Calculated properties

Crystal, Space group, System, Theory, Remark, Result
NiSi, Pnma, "free-standing 0.67 nm thick (010) film, 4 atomic layers, with 3.5 O atoms/nm² adsorbed in an ordered layer on the top face, 300 K, current along [001]", RPBE on rescaled r2SCAN geometries, not checked against measurements, ballistic conductance divided by width (Gb/W) 2.83 G₀/nm; Sharvin conductance per unit cross section GSh/A 0.323 ×10¹⁵ S/m²; ballistic conductance per unit area relative to bulk 0.660; ratio of electrical conductivity to that of the bulk for a common constant relaxation time 0.282; fraction of the adsorbate-free film's ballistic conductance along the same lattice direction 0.709
cubic Rh, "Fm-3m, No. 225", "free-standing 1.71 nm thick (100) film, 9-monolayer film, J ∥ [001], 300 K", DFT-r2SCAN, not checked against measurements, ballistic conductance per width G/W at -0.2 eV relative to the Fermi level 41.9 G₀/nm; ballistic conductance per width G/W at -0.1 eV relative to the Fermi level 39.8 G₀/nm; ballistic conductance per width G/W at +0.1 eV relative to the Fermi level 42.7 G₀/nm; ballistic conductance per width G/W at +0.2 eV relative to the Fermi level 42.4 G₀/nm
cubic RuAl, "Pm-3m, No. 221", "free-standing 1.04 nm thick (100) film, thickness 7 atomic layers, two Al-terminated surfaces, plus an ordered top-side Cl adlayer, areal density 5.6 at./nm², T = 300 K, I ∥ [011]", RPBE on rescaled r2SCAN geometries, not checked against measurements, ballistic conductance divided by width (Gb/W) 10.5 G₀/nm; Sharvin conductance per unit cross section GSh/A 0.771 ×10¹⁵ S/m²; ballistic conductance per unit area relative to bulk 0.581; ratio of electrical conductivity to that of the bulk for a common constant relaxation time 0.493; fraction of the adsorbate-free film's ballistic conductance along the same lattice direction 1.07
tetragonal MoSi2, "I4/mmm, No. 139", "free-standing 0.68 nm thick (110) film, thickness: 3 atomic layers, top-side adsorbate: ordered F at 5.6 atoms/nm², temperature: 300 K, transport direction: [1-1-1]", DFT-r2SCAN, not checked against measurements, ballistic conductance per width G/W at -0.2 eV relative to the Fermi level 7.17 G₀/nm; ballistic conductance per width G/W at -0.1 eV relative to the Fermi level 6.05 G₀/nm; ballistic conductance per width G/W at +0.1 eV relative to the Fermi level 3.79 G₀/nm; ballistic conductance per width G/W at +0.2 eV relative to the Fermi level 4.12 G₀/nm
cubic Nb, "Im-3m, No. 229", "free-standing 0.5 nm thick (100) film, 3-monolayer film, J ∥ [011], 300 K", PBEsol on rescaled r2SCAN geometries, not checked against measurements, ballistic conductance divided by width (Gb/W) 7.64 G₀/nm; Sharvin conductance per unit cross section GSh/A 1.20 ×10¹⁵ S/m²; ballistic conductance per unit area relative to bulk 0.628; ratio of electrical conductivity to that of the bulk for a common constant relaxation time 0.552
orthorhombic TiSi2, "Fddd, No. 70", "free-standing 1.98 nm thick (111) film, a < b < c setting, 32 atomic planes, Si-terminated top and bottom, as-cut spacing of 0.28 Å to the next Si plane, 300 K, I ∥ [10-1]", DFT-r2SCAN, not checked against measurements; partly reconstructed from the ideal cut, ballistic conductance per width G/W at -0.2 eV relative to the Fermi level 12.0 G₀/nm; ballistic conductance per width G/W at -0.1 eV relative to the Fermi level 11.9 G₀/nm; ballistic conductance per width G/W at +0.1 eV relative to the Fermi level 9.45 G₀/nm; ballistic conductance per width G/W at +0.2 eV relative to the Fermi level 8.89 G₀/nm
cubic Mo, "Im-3m, No. 229", "free-standing 1.1 nm thick (100) film, thickness: 7 atomic layers, top-side adsorbate: ordered H at 10.1 atoms/nm², temperature: 300 K, transport direction: [001]", RPBE on rescaled r2SCAN geometries, not checked against measurements, ballistic conductance divided by width (Gb/W) 13.1 G₀/nm; Sharvin conductance per unit cross section GSh/A 0.916 ×10¹⁵ S/m²; ballistic conductance per unit area relative to bulk 0.735; ratio of electrical conductivity to that of the bulk for a common constant relaxation time 0.403
cubic Ir, "Fm-3m, No. 225", "free-standing 0.39 nm thick (100) film, 2-monolayer film, J ∥ [011], 300 K", RPBE on rescaled r2SCAN geometries, not checked against measurements; the relaxation wasn't fully converged; functionals differ widely on its moments, ballistic conductance per width G/W at -0.2 eV relative to the Fermi level 11.9 G₀/nm; ballistic conductance per width G/W at -0.1 eV relative to the Fermi level 11.8 G₀/nm; ballistic conductance per width G/W at +0.1 eV relative to the Fermi level 10.3 G₀/nm; ballistic conductance per width G/W at +0.2 eV relative to the Fermi level 10.2 G₀/nm
hexagonal Ru, "P63/mmc, No. 194", "free-standing 0.85 nm thick (0001) film, 4-monolayer film, J ∥ [1-100], 300 K", PBEsol on rescaled r2SCAN geometries, not checked against measurements, ballistic conductance per width G/W at -0.2 eV relative to the Fermi level 20.1 G₀/nm; ballistic conductance per width G/W at -0.1 eV relative to the Fermi level 19.6 G₀/nm; ballistic conductance per width G/W at +0.1 eV relative to the Fermi level 20.1 G₀/nm; ballistic conductance per width G/W at +0.2 eV relative to the Fermi level 17.6 G₀/nm
RhAl, Pm-3m, "free-standing 0.63 nm thick (110) film, 3 atomic layers, with 8 H atoms/nm² adsorbed in an ordered layer on the top face, 300 K, current along [001]", PBEsol on rescaled r2SCAN geometries, not checked against measurements, ballistic conductance per width G/W at -0.2 eV relative to the Fermi level 6.49 G₀/nm; ballistic conductance per width G/W at -0.1 eV relative to the Fermi level 6.27 G₀/nm; ballistic conductance per width G/W at +0.1 eV relative to the Fermi level 6.05 G₀/nm; ballistic conductance per width G/W at +0.2 eV relative to the Fermi level 5.84 G₀/nm
cubic CoSi2, "Fm-3m, No. 225", "free-standing 4.91 nm thick (111) film, atomic layers: 48, termination: Si on Co (both faces), unrelaxed first interlayer spacing: 0.77 Å, temperature: 300 K, current direction: [1-21]", PBEsol on rescaled r2SCAN geometries, not checked against measurements, ballistic conductance per width G/W at -0.2 eV relative to the Fermi level 51.6 G₀/nm; ballistic conductance per width G/W at -0.1 eV relative to the Fermi level 49.2 G₀/nm; ballistic conductance per width G/W at +0.1 eV relative to the Fermi level 45.0 G₀/nm; ballistic conductance per width G/W at +0.2 eV relative to the Fermi level 42.4 G₀/nm
cubic W, "Im-3m, No. 229", "free-standing 0.67 nm thick (110) film, thickness: 3 atomic layers, top-side adsorbate: ordered N at 7 atoms/nm², temperature: 300 K, transport direction: [001]", DFT-r2SCAN, not checked against measurements, ballistic conductance divided by width (Gb/W) 8.27 G₀/nm; Sharvin conductance per unit cross section GSh/A 0.952 ×10¹⁵ S/m²; ballistic conductance per unit area relative to bulk 1.09; ratio of electrical conductivity to that of the bulk for a common constant relaxation time 0.705; fraction of the adsorbate-free film's ballistic conductance along the same lattice direction 0.749
cubic NiAl, "Pm-3m, No. 221", "free-standing 1.21 nm thick (110) film, 6-monolayer film, J ∥ [1-10], 300 K", DFT-r2SCAN, not checked against measurements, ballistic conductance per width G/W at -0.2 eV relative to the Fermi level 15.7 G₀/nm; ballistic conductance per width G/W at -0.1 eV relative to the Fermi level 14.7 G₀/nm; ballistic conductance per width G/W at +0.1 eV relative to the Fermi level 13.8 G₀/nm; ballistic conductance per width G/W at +0.2 eV relative to the Fermi level 14.0 G₀/nm
cubic Cu, "Fm-3m, No. 225", "free-standing 1.43 nm thick (100) film, 8-monolayer film, J ∥ [011], 300 K", RPBE on rescaled r2SCAN geometries, not checked against measurements, ballistic conductance divided by width (Gb/W) 20.5 G₀/nm; Sharvin conductance per unit cross section GSh/A 1.08 ×10¹⁵ S/m²; ballistic conductance per unit area relative to bulk 0.968; ratio of electrical conductivity to that of the bulk for a common constant relaxation time 0.893
cubic NiSi2, "Fm-3m, No. 225", "free-standing 0.62 nm thick (111) film, 6 atomic layers, Si termination top and bottom, bulk-truncated d12(Si–Ni) = 0.78 Å, ordered N adatoms (8 nm⁻²) on the top face only, 300 K, I ∥ [10-1]", PBEsol on rescaled r2SCAN geometries, not checked against measurements, ballistic conductance divided by width (Gb/W) 3.46 G₀/nm; Sharvin conductance per unit cross section GSh/A 0.431 ×10¹⁵ S/m²; ballistic conductance per unit area relative to bulk 0.738; ratio of electrical conductivity to that of the bulk for a common constant relaxation time 0.448
cubic CoSi, "P213, No. 198", "free-standing 1.24 nm thick (110) film, 24 atomic layers thick, Si termination on both surfaces, each cut 0.58 Å above the underlying Co/Si plane, T = 300 K, I ∥ [001]", DFT-r2SCAN, "not checked against measurements; magnetic here, unlike the bulk, perhaps spuriously; functionals differ widely on its moments", ballistic conductance per width G/W at -0.2 eV relative to the Fermi level 3.47 G₀/nm; ballistic conductance per width G/W at -0.1 eV relative to the Fermi level 3.01 G₀/nm; ballistic conductance per width G/W at +0.1 eV relative to the Fermi level 2.47 G₀/nm; ballistic conductance per width G/W at +0.2 eV relative to the Fermi level 3.82 G₀/nm
orthorhombic PtSi, "Pnma, No. 62", "free-standing 0.18 nm thick (010) film, conduction along [100] at 300 K, thickness of 1 atomic plane", RPBE on rescaled r2SCAN geometries, "not checked against measurements; as cut, the layer is separate chains rather than a bonded sheet; partly reconstructed from the ideal cut; gapped, so only thermal carriers conduct and the value is very unsure", ballistic conductance divided by width (Gb/W) 0.229 G₀/nm; Sharvin conductance per unit cross section GSh/A 0.0974 ×10¹⁵ S/m²; ballistic conductance per unit area relative to bulk 0.224; ratio of electrical conductivity to that of the bulk for a common constant relaxation time 0.0694
cubic Au, "Fm-3m, No. 225", "free-standing 2.38 nm thick (111) film, 10-monolayer film, J ∥ [10-1], 300 K", PBEsol on rescaled r2SCAN geometries, not checked against measurements, ballistic conductance per width G/W at -0.2 eV relative to the Fermi level 27.5 G₀/nm; ballistic conductance per width G/W at -0.1 eV relative to the Fermi level 27.8 G₀/nm; ballistic conductance per width G/W at +0.1 eV relative to the Fermi level 28.3 G₀/nm; ballistic conductance per width G/W at +0.2 eV relative to the Fermi level 28.7 G₀/nm
TiN, Fm-3m, "free-standing 1.1 nm thick (111) film, 9 atomic layers, both faces Ti-terminated, 300 K, current along [1-21]", RPBE on rescaled r2SCAN geometries, not checked against measurements, ballistic conductance per width G/W at -0.2 eV relative to the Fermi level 7.05 G₀/nm; ballistic conductance per width G/W at -0.1 eV relative to the Fermi level 8.06 G₀/nm; ballistic conductance per width G/W at +0.1 eV relative to the Fermi level 9.35 G₀/nm; ballistic conductance per width G/W at +0.2 eV relative to the Fermi level 9.84 G₀/nm
PtAl, P213, "free-standing 1.46 nm thick (100) film, 12 atomic layers, both faces Al/Pt-terminated and cut 0.92 Å above the next Al/Pt layer, 300 K, current along the more conductive in-plane <100> axis", RPBE on rescaled r2SCAN geometries, not checked against measurements, ballistic conductance divided by width (Gb/W) 5.02 G₀/nm; Sharvin conductance per unit cross section GSh/A 0.262 ×10¹⁵ S/m²; ballistic conductance per unit area relative to bulk 1.13; ratio of electrical conductivity to that of the bulk for a common constant relaxation time 1.07
hexagonal MoP, "P-6m2, No. 187", "free-standing 0.84 nm thick (10-10) film, [0001] transport at 300 K, 6 atomic planes, top and bottom surfaces differ, upper one terminated by P", PBEsol + non-self-consistent spin-orbit coupling on rescaled r2SCAN geometries, not checked against measurements, ballistic conductance divided by width (Gb/W) 8.65 G₀/nm; Sharvin conductance per unit cross section GSh/A 0.802 ×10¹⁵ S/m²; ballistic conductance per unit area relative to bulk 1.06; ratio of electrical conductivity to that of the bulk for a common constant relaxation time 0.558